First-principles data

ZrO₂(1̄11) (monoclinic, hydroxylated, bridging OH at 4.5 nm⁻²), O atom (bonded to C and Al, and to Zr of the surface) of intact adsorbed AlMe2(OiPr), coverage 0.75 per nm² | r2SCAN ΔSCF on r2SCAN+rVV10 geometries (remark: not checked against measurements; a bond of the surface opens) | O 1s XPS chemical shift vs. the O atom bonded to C and Al in gas-phase dimethylaluminium isopropoxide (DMAI) -0.63 eV | initial-state part of the O 1s shift (relative to O bonded to C and Al in gaseous AlMe2(OiPr)) 0.81 eV | final-state (screening) part of the O 1s shift (relative to O bonded to C and Al in gaseous AlMe2(OiPr)) -1.44 eV
SiO₂/Si₀.₇₅Ge₀.₂₅(110) system with the in-plane lattice parameter fixed to that of Si, O atom (bonded to 2 Si at 1.60 Å with an angle of 122°; 4.0 Å from the defect's centre; 2.6 Å into the amorphous SiO2 from the interface) at a Si dangling bond (backed by three Si, a centre of the Pb family) with N in place of the Si (charge 0; 1.2 Å into the Si0.75Ge0.25 from the interface) in a stack | PBEsol ΔSCF on HSE06 geometries (remark: atoms' shifts narrowly missed their lab check; one small model of the interface) | O 1s chemical shift relative to the same atom in the absence of the defect -0.10 eV | O 1s chemical shift due to initial-state effects, relative to the same atom in the defect-free system -0.28 eV | final-state relaxation contribution to the O 1s BE shift vs. the same atom with no defect 0.18 eV
Al2O3 on Al0.25Ga0.75N(0001), O atom (bonded to 4 Al at 1.88 to 2.17 Å; 2.4 Å from the defect's centre; 3.2 Å into the amorphous Al2O3 from the interface at the N face (000-1) of Al0.25Ga0.75N) at an O vacancy (charge 0; 1.7 Å into the amorphous Al2O3 from the interface at the N face (000-1) of Al0.25Ga0.75N) in a stack | PBEsol ΔSCF on HSE06 geometries (remark: atoms' shifts narrowly missed their lab check; one small model of the interface; the glass has partly ordered; atoms move off their sites; a bond of the stack has broken) | O 1s chemical shift relative to the same atom in the absence of the defect 0.66 eV | O 1s chemical shift due to initial-state effects, relative to the same atom in the defect-free system 0.85 eV | final-state relaxation contribution to the O 1s BE shift vs. the same atom with no defect -0.19 eV
a-HfO₂ between two W(110) contacts (6.2 extra O/nm²), O atom (bonded to 1 Al at 1.82 Å, 1 Hf at 2.05 Å and 1 W at 2.12 Å; bonded to the added Al; 1.3 Å outside the electrode's outer plane) at Al on W's site (in the electrode's outer plane) in a stack | r2SCAN ΔSCF (remark: atoms' shifts narrowly missed their lab check; one small model of the interface; the stack has a lower, rebuilt form; the shift's zero is unsure by a few tenths of an eV) | ΔE_B(O 1s) relative to the mean E_B 3 to 5.5 Å from the metal in amorphous HfO₂ without the defect -0.66 eV
amorphous In-Ga-Zn oxide (In:Ga:Zn = 10:1:1), O atom (neighbours In at 2.07 Å (which has 5 O), In at 2.12 Å (6 O), In at 2.13 Å (6 O); 2.69 Å from the defect) at interstitial H (charge -1; as H on metal; nearest metals In at 1.8 Å, Ga at 2.3 Å, In at 2.9 Å, In at 2.9 Å and In at 3.7 Å) | HSE06 ΔSCF on r2SCAN geometries (remark: not checked against measurements; a learned potential made the glass; usually not the lowest form at this charge; without the cell's charged background, about 0.2 eV higher per unit of positive charge) | ΔE_B(O 1s) with respect to the pristine-film O average -0.42 eV
rhombohedral AlLaO₃ (R3̄c, no. 167), Sn incorporated on the Al sublattice (SnAl), charge -1, atom: O with 1 Al at 1.80 Å, 1 Sn at 2.18 Å and 3 La at 2.28 to 3.23 Å, 2.2 Å from the defect | HSE06 ΔSCF on r2SCAN geometries (remark: such values missed their lab check) | O 1s core-level shift relative to the perfect crystal -1.14 eV
bare bixbyite In2O3(111), O atom (bonded to H and C; donating an H bond to O) of intact adsorbed acetic acid, coverage 0.56 per nm² | r2SCAN ΔSCF on r2SCAN+rVV10 geometries (remark: not checked against measurements; at best metastable, as a reacted form is lower) | O 1s core-electron binding energy shift (ΔCEBE) relative to the O with bonded neighbours H and C in AcOH vapour -3.11 eV | initial-state effect on the oxygen 1s binding-energy shift with respect to O bound to H and C in gas-phase AcOH -1.47 eV | ΔE_final O 1s vs. O bonded to H and C in AcOH vapour -1.64 eV
SiO₂/Si₀.₅Ge₀.₅(001) system with the in-plane lattice parameter fixed to that of Si, O atom (bonded to 2 Si at 1.60 to 1.63 Å with an angle of 143°; 2.6 Å from the defect's centre; 1.3 Å into the Si0.5Ge0.5 from the interface) at interstitial H (charge +1; 1.8 Å into the Si0.5Ge0.5 from the interface) in a stack | PBEsol ΔSCF on HSE06 geometries (remark: atoms' shifts narrowly missed their lab check; one small model of the interface; the alloy is an ordered stand-in; includes a wider rearrangement of the stack; a final state kept from drawing electrons into an empty level; includes this model's interface dipole) | O 1s core-electron binding energy shift (ΔCEBE), zeroed at the interior average of the amorphous SiO₂ film without the defect -0.87 eV | O 1s initial-state shift with respect to the average binding energy in the interior of the amorphous SiO₂ without the defect 0.44 eV | final-state shift ΔE_FS(O 1s) vs. the mean line inside a-SiO₂ without the defect -1.31 eV
gallium zinc oxide (amorphous, 5 Ga per 1 Zn), O atom (neighbours Ga at 1.89 Å (which has 3 O), Ga at 1.98 Å (5 O), Ga at 2.06 Å (5 O); 3.02 Å from the defect) at an O vacancy (charge 0; the missing O was bonded to 3 Ga and 1 Zn; nearest metals Ga at 1.4 Å, Ga at 1.8 Å, Zn at 2.6 Å, Ga at 2.8 Å and Ga at 3.5 Å) | r2SCAN ΔSCF (remark: not checked against measurements; a learned potential made the glass; includes a lasting rearrangement of the glass) | ΔE_B(O 1s) with respect to the pristine-film O average -1.18 eV
Al2O3 on As-terminated In0.5Ga0.5As(001), O atom (bonded to 1 H at 0.96 Å and 2 Al at 1.76 to 1.98 Å; bonded to the added H; 1.3 Å into the amorphous Al2O3 from the interface) at interstitial H (charge +1; 0.3 Å into the amorphous Al2O3 from the interface) in a stack | r2SCAN ΔSCF on HSE06 geometries (remark: atoms' shifts narrowly missed their lab check; one small model of the interface; the alloy is an ordered stand-in; includes a wider rearrangement of the stack) | O 1s core-electron binding energy shift (ΔCEBE), zeroed at the interior average of the amorphous Al₂O₃ film without the defect 1.34 eV
gallium zinc oxide (amorphous, 1 Ga per 2 Zn), random atom, defect-free | HSE06 ΔSCF on r2SCAN geometries (remark: not checked against measurements; a learned potential made the glass) | ΔE_B(O 1s) relative to the O average in the defect-free film (mean of the 6 sites coordinated to 4 Zn) -0.12 eV | Zn 2p BE shift vs. the defect-free film's Zn mean (average of 14 sites) 0.11 eV | Zn 2p chemical shift with respect to the average Zn 2p binding energy in the defect-free film, lowest of 14 sites -0.60 eV | E_b(Zn 2p, highest of 14 sites) − E_b(Zn 2p, defect-free film mean) 0.58 eV | intersite spread in the chemical shift of the Zn 2p photoelectron binding energy (1σ, 14 sites) 0.29 eV | ΔE_B(Zn 2p) relative to the Zn average in the defect-free film (mean of the 9 sites coordinated to 4 O) 0.09 eV
amorphous HfO₂/amorphous Al₂O₃ heterostructure, O atom (bonded to 3 Al at 1.75 to 1.93 Å; 1.2 Å from the defect's centre; 3.1 Å into the amorphous Al2O3 from the interface) at an O vacancy (charge +2; 3.1 Å into the amorphous Al2O3 from the interface) in a stack | r2SCAN ΔSCF on HSE06 geometries (remark: atoms' shifts narrowly missed their lab check; one small model of the interface; atoms move off their sites; the defect has rebonded away from its first site) | O 1s core-electron binding energy shift (ΔCEBE), zeroed at the interior average of the amorphous Al₂O₃ film without the defect 1.11 eV